First-principles data

With r²SCAN, we obtain for monoclinic Ta2Ni3Pt4 (C2/m) a resistivity–mean free path product along the worst axis of 23.7 ×10⁻¹⁶ Ω m².